First-principles data

- Al2Ge2O7(001) surface (space group #15), 4.6 Å slab: HSE06@PBE theoretical minimum direct energy gap 5.155 eV
- AuAlS2 (space group #12): HISS bulk elastic modulus 92 GPa
- BaAu2Sn2(100) surface (space group #129), 7.1 Å slab: vdW-DF3-opt2 work function 3.96 eV
- AuCu2Zn (space group Pmmm), (110) surface, 17.4 Å film: HSE06 theoretical E_g 0.00 eV